DFT results

Task: estimate the r2SCAN+rVV10 result for Bi2SeS2 in Pnma.
Answer: ΔHf -0.45 eV atom⁻¹

Task: estimate the r2SCAN+U+rVV10 result for rhombohedral calcium cobalt oxide (Ca4CoO5) in R-3m, rhombohedral.
Answer: ΔHf -2.86 eV atom⁻¹

Q: What does DFT-r2SCAN give for Hf3Rh4 in R-3?
A: The ΔHf is -0.94 eV atom⁻¹.

Q: What does DFT-r2SCAN give for hexagonal barium gallium aluminum silicide (Ba3Ga3Al2Si) in P-6m2, hexagonal?
A: The ΔHf is -0.46 eV atom⁻¹.

Task: estimate the DFT-PBE result for tetragonal CaSm2S2F4 in I4/mmm, tetragonal.
Answer: ΔHf -3.31 eV atom⁻¹

When B3O3F3 (phase not stated) is measured, the formation enthalpy is -2454 kJ/mol, or -2.826 eV/atom (298.15 K, solution calorimetry).
Q: What does r2SCAN+rVV10 give for orthorhombic boron oxyfluoride in Pca21, orthorhombic (no spin)?
A: The ΔHf is -2.80 eV atom⁻¹.

Q: What does DFT-r2SCAN give for K3VAs2 in Ibam?
A: The ΔHf is -0.55 eV atom⁻¹.

Measurements on PbO (red, P4/nmm) find a formation enthalpy of -218.99 kJ/mol (298 K).
Task: estimate the r2SCAN+rVV10 result for orthorhombic lead(II) oxide in Pnma, orthorhombic.
Answer: ΔHf -1.24 eV atom⁻¹

Task: estimate the DFT-r2SCAN result for Ba2Cr(BO3)2 in C2/m.
Answer: ΔHf -2.79 eV atom⁻¹

Q: What does DFT-r2SCAN give for orthorhombic potassium cobalt oxide (K2CoO2) in Ibam, orthorhombic?
A: The ΔHf is -1.26 eV atom⁻¹.

Q: What does DFT-r2SCAN give for monoclinic nickel beryllium silicide (Ni2BeSi) in P21, monoclinic?
A: The ΔHf is -0.52 eV atom⁻¹.

Q: What does DFT-r2SCAN give for monoclinic ytterbium yttrium scandium oxide (YbYSc2O6) in P21/m, monoclinic?
A: The ΔHf is -3.73 eV atom⁻¹.

Q: What does DFT-r2SCAN give for Fe3Zn in P4/mmm?
A: The ΔHf is 0.01 eV atom⁻¹.

Q: What does DFT-r2SCAN give for Li3Nb4S8 in P-3m1?
A: The ΔHf is -1.45 eV atom⁻¹.

Task: estimate the DFT-r2SCAN result for monoclinic cesium aluminum oxide (Cs4Al6O11) in C2/m, monoclinic.
Answer: ΔHf -2.88 eV atom⁻¹

Task: estimate the DFT-PBE result for orthorhombic cesium manganese phosphide (Cs2MnP2) in Ibam, orthorhombic.
Answer: ΔHf -0.39 eV atom⁻¹